First-principles data

VIr [Cmmm] by r²SCAN with spin–orbit coupling -> magnetic anisotropy constant K 0.0006 MJ/m³, E_MAE 0.0002 meV per magnetic atom
CaIrCu [Imma] by DFT (r2SCAN) -> abs(CQ) for Ir 402 MHz, highest-frequency Ir NQR line 201 MHz
monolayer PbI2/TaSe2 interface by r²SCAN+rVV10 with HSE06 band edges (remark: this method failed a lab check: a barrier's change between two contacts, against spectra) -> Ec − EF at the interface 1.195 eV
K3TiV2O8 [C2/m] by hybrid DFT (HSE06) -> calculated Eg (direct) 1.60 eV